* AgKO [I4/mmm, tetragonal]: an optimally tuned hybrid (PBE-based, with a spin-orbit correction) theoretical excess of the least direct gap over the band gap, by the optimally tuned hybrid 0.00 eV
* HfGeO4 [I41/a]: an optimally tuned hybrid (PBE-based, with a spin-orbit correction) theoretical excess of the least direct gap over the band gap, by the optimally tuned hybrid 0.17 eV
* chernovite-(Y) (yttrium arsenate): an optimally tuned hybrid (PBE-based, with a spin-orbit correction) theoretical excess of the least direct gap over the band gap, by the optimally tuned hybrid 0.00 eV
* pyrochlore lutetium stannate: an optimally tuned hybrid (PBE-based, with a spin-orbit correction) theoretical excess of the least direct gap over the band gap, by the optimally tuned hybrid 0.00 eV
* chalcopyrite copper aluminum disulfide [I-42d, tetragonal]: an optimally tuned hybrid (PBE-based, with a spin-orbit correction) theoretical excess of the least direct gap over the band gap, by the optimally tuned hybrid 0.00 eV
* Ga2Te3 (gallium(III) telluride) [Cc, monoclinic]: an optimally tuned hybrid (PBE-based, with a spin-orbit correction) theoretical excess of the least direct gap over the band gap, by the optimally tuned hybrid 0.21 eV
* Hf7Ca2O16 [R-3, rhombohedral]: an optimally tuned hybrid (PBE-based, with a spin-orbit correction) theoretical excess of the least direct gap over the band gap, by the optimally tuned hybrid 0.03 eV
* willemite-type zinc germanate: an optimally tuned hybrid (PBE-based, with a spin-orbit correction) theoretical excess of the least direct gap over the band gap, by the optimally tuned hybrid 0.00 eV
* Ag2BaGeS4 [I-42m, tetragonal]: an optimally tuned hybrid (PBE-based, with a spin-orbit correction) theoretical excess of the least direct gap over the band gap, by the optimally tuned hybrid 0.44 eV
* CdMg2Se3 [Cmc2_1, orthorhombic]: an optimally tuned hybrid (PBE-based, with a spin-orbit correction) theoretical excess of the least direct gap over the band gap, by the optimally tuned hybrid 0.00 eV
* ordered Mg0.5Hg0.5O [R-3m, rhombohedral]: an optimally tuned hybrid (PBE-based, with a spin-orbit correction) theoretical excess of the least direct gap over the band gap, by the optimally tuned hybrid 0.53 eV
* SnRb2As2 [Ibam, orthorhombic]: an optimally tuned hybrid (PBE-based, with a spin-orbit correction) theoretical excess of the least direct gap over the band gap, by the optimally tuned hybrid 0.20 eV